Within ωB97M-V/SMD//B3LYP-D4, the intermediate in the aqueous cleavage of the Sc-N bond of Sc(OH)2(H2O)-NHSc(OH)2(H2O) (a cluster model of ScN) by HCl (3 further explicit waters, etchant at 1 mol/L, its parts already together, a path on which the metal first binds the new group; at this point: with the bond whole and a new group other than water on the metal) is found to have a Sc-N Wiberg bond order (bond to the leaving group) of 0.50, an intrinsic atomic orbital charge on the central Sc of 1.27 e, an intrinsic atomic orbital charge on the leaving N of -1.01 e and a Sc-Cl Wiberg bond order (new bond) of 0.71.

Within ωB97M-V/SMD//B3LYP-D4, the second intermediate in the aqueous cleavage of the Sc-N bond of Sc(OH)2(H2O)-NHSc(OH)2(H2O) (a cluster model of ScN) by H2O2 (keeping its O-O bond) (3 further explicit waters, etchant at 1 mol/L, a path on which the metal first binds the new group; at this point: with the bond whole and a new group other than water on the metal) is found to have a Sc-N Wiberg bond order (bond to the leaving group) of 0.45, an intrinsic atomic orbital charge on the central Sc of 1.36 e and an intrinsic atomic orbital charge on the leaving N of -1.01 e.

the first intermediate in the aqueous cleavage of the Sc-N bond of Sc(OH)2(H2O)-NHSc(OH)2(H2O) (a cluster model of ScN) by H3PO4 (3 further explicit waters, etchant at 1 mol/L, a path on which the metal first binds the new group; at this point: with the bond whole and a new group other than water on the metal) was studied in ωB97M-V/SMD//B3LYP-D4, where its Sc-N Wiberg bond order (bond to the leaving group) equals 0.46, its intrinsic atomic orbital charge on the central Sc equals 1.34 e and its intrinsic atomic orbital charge on the leaving N equals -1.01 e.

intermediate IM2 in the attack of H3PO4 on Sc(OH)2(H2O)-NHSc(OH)2(H2O) (a molecular model of ScN) leading to Sc–N cleavage in water (3 further explicit waters, etchant at 1 mol/L, a path on which the metal first binds the new group; at this point: with the bond whole and a new group other than water on the metal) was studied in ωB97M-V/SMD//B3LYP-D4, where its Sc-N Wiberg bond order (bond to the leaving group) equals 0.44, its intrinsic atomic orbital charge on the central Sc equals 1.36 e and its intrinsic atomic orbital charge on the leaving N equals -1.00 e.